Simulation summary

Crystal, Case, Method, Remark, Result
Au at the Σ5 (210)[001] symmetric tilt grain boundary in fcc Cu, "substituting for Cu 1.7 Å from the boundary plane, one solute atom per 0.86 nm²", r²SCAN, this method missed its lab check, segregation energy from a substitutional site in bulk Cu (negative if bound) -0.31 eV
interfacial S in the coincidence cell of Cu(111) on Ta-terminated trigonal Ta2N(0001), "1 solute per 0.72 nm², 13:9 surface unit cell match, twist angle 13.9°, Ta2N strain -1.2% and -1.2%", GGA-PBEsol, "not checked against measurements; an idealized interface, with no sites tried inside the Ta2N", segregation energy from a substitutional site in bulk Cu (negative if bound) (most stable site) -0.81 eV
Ag segregated to the coincidence interface between Cu(111) and Al-terminated wurtzite AlN(0001), "solute in place of Cu, 1.3 Å away from the interface plane, areal density one solute per 0.72 nm², 13:9 cell matching, rotation angle 13.9°, AlN in-plane strains of -2.2% and -2.2%", r²SCAN, "not checked against measurements; an idealized interface, with no sites tried inside the AlN", segregation energy from a substitutional site in bulk Cu (negative if bound) -0.17 eV
Bi at the coincidence interface of Cu(111) with Al-terminated α-Al2O3(0001), "one solute atom per 0.72 nm², matched at 13:4 surface cells, rotated by 13.9°, Al2O3 strained by -4.2% and -4.2%", r²SCAN, "not checked against measurements; an idealized interface, with no sites tried inside the Al2O3; the cell's two interfaces act on each other across the thin layer", segregation energy from a substitutional site in bulk Cu (negative if bound) (most stable site) -1.48 eV
Ti at the coincidence interface of Cu(111) with Ti-terminated TiN(111), "most stable interstitial site, one solute atom per 0.66 nm², matched at 4:3 surface cells, rotated by 30°, TiN strained by -2.4% and -2.4%", r²SCAN, "not checked against measurements; an idealized interface, with no sites tried inside the TiN", segregation energy from a substitutional site in bulk Cu (negative if bound) 1.05 eV
interfacial Sn in the Cu(111)/Si3N4(0001) coincidence interface (beta polymorph of Si3N4), "1 solute per 0.50 nm², 9:1 surface unit cell match, twist angle 0°, Si3N4 strain -0.3% and -0.3%", GGA-PBEsol, "not checked against measurements; an idealized interface, with no sites tried inside the Si3N4", segregation energy from a substitutional site in bulk Cu (negative if bound) (most stable site) -0.44 eV
Al at the coincidence-site interface formed by joining Cu(111) to Mo(110), "one impurity atom per 1.11 nm², near-coincidence match of 10:8 surface cells, in-plane rotation 5.3°, misfit accommodated by straining the molybdenum 0.3% and -1.7%", GGA-PBEsol, "not checked against measurements; an idealized interface, with no sites tried inside the Mo", segregation energy from a substitutional site in bulk Cu (negative if bound) (most stable site) -0.17 eV
Au at the coincidence-site interface formed by joining Cu(111) to Ru(0001), "one impurity atom per 0.72 nm², near-coincidence match of 13:12 surface cells, in-plane rotation 16.1°, misfit accommodated by straining the ruthenium -2.7% and -2.7%", r²SCAN, "not checked against measurements; an idealized interface, with no sites tried inside the Ru", segregation energy from a substitutional site in bulk Cu (negative if bound) (most stable site) -0.01 eV
Si at the coincidence interface of Cu(111) with two sheets of graphene, "substituting on the most compressed Cu site, one solute atom per 0.66 nm², matched at 12:13 surface cells, rotated by 16.1°, graphene strained by -1.5% and -1.5%", r2SCAN+rVV10, "not checked against measurements; an idealized interface, with no sites tried inside the graphene", segregation energy from a substitutional site in bulk Cu (negative if bound) 0.14 eV
"Ni at the Cu/TaN coincidence phase boundary, (111) plane of Cu against the N-terminated (0001) plane of WC-type TaN", "solute in place of Cu, 0.8 Å away from the interface plane, areal density one solute per 0.66 nm², 4:3 cell matching, rotation angle 30°, TaN in-plane strains of -0.6% and -0.6%", r²SCAN, "not checked against measurements; an idealized interface, with no sites tried inside the TaN", segregation energy from a substitutional site in bulk Cu (negative if bound) -0.15 eV
S at the coincidence interface of Cu(111) with O-terminated α-quartz SiO2(0001), "substituting on the most open Cu site, one solute atom per 0.66 nm², matched at 4:1 surface cells, rotated by 0°, SiO2 strained by 2.8% and 2.8%", r²SCAN, "not checked against measurements; an idealized interface, with no sites tried inside the SiO2", segregation energy from a substitutional site in bulk Cu (negative if bound) 0.16 eV